First-principles data

Compound & Symmetry & Case & Theory & Result \\
\hline
Li2TeCl6 & P-31c & - & DFT (LDA) & conduction-band effective mass 1.25 m_0 \\
K2NiF4-type MnRb2F4 & - & - & DFT (r2SCAN) & G_VRH 19.01 GPa; Hill-averaged Young's modulus 50.13 GPa; stiffness matrix element C11 83.58 GPa; stiffness matrix element C12 25.99 GPa; stiffness matrix element C13 28.19 GPa; stiffness matrix element C33 82.30 GPa \\
PdNiK4S4 & C2/m & (001) plane strained biaxially by -3.6% & optB88-vdW & calculated smallest direct gap 0.873 eV \\
WUN4 & P4/mmm & - & SevenNet-l3i5 (machine-learned potential) & formation energy from the elements -0.47 eV/atom \\